Task: estimate the HISS result for O_N near the SiO2/Si3N4 interface (0.4 Å from interface 2 in a-Si3N4, coordinated by 3 Si) (remark: one site in one model; shallow levels aren't counted).
Answer: stable charge state q for any E_F in the a-Si3N4 gap 1 e